Computed values

Q: What does DFT (PBE) give for ZrOsTe in No. 216?
A: The ΔEf is -0.42 eV atom⁻¹.

Q: What does r²SCAN+rVV10 give for BiAsTeS2 in R3m?
A: The ΔEf is -0.23 eV atom⁻¹.

Q: What does r2SCAN meta-GGA give for BiGeSbO6 in No. 149?
A: The ΔEf is -1.61 eV atom⁻¹.

Task: estimate the vdW-DF-cx result for Hg2TaS2 in No. 166.
Answer: ΔEf -0.67 eV atom⁻¹

Task: estimate the r2SCAN meta-GGA result for Mn2SeS in P-6m2.
Answer: ΔEf -1.00 eV atom⁻¹

Task: estimate the r²SCAN+rVV10 result for HI in No. 15.
Answer: ΔEf 0.01 eV atom⁻¹

Q: What does r²SCAN+D4 give for Hg2(OH)F3·H2O in No. 6?
A: The ΔEf is -1.20 eV atom⁻¹.

Q: What does r2SCAN meta-GGA give for NaIr2As2 in No. 139?
A: The ΔEf is -0.43 eV atom⁻¹.